When Fe2CuS4 (R3m) is calculated with r²SCAN, the bulk modulus B_0 is 107 GPa.
When C15 Ir2Sc is calculated with r²SCAN, the bulk modulus B_0 is 236 GPa.
When IrCa5 (Pnma) is calculated with r²SCAN, the bulk modulus B_0 is 25 GPa.
When WMn2MgO6 (P21/c) is calculated with r2SCAN+U, the bulk modulus B_0 is 161 GPa.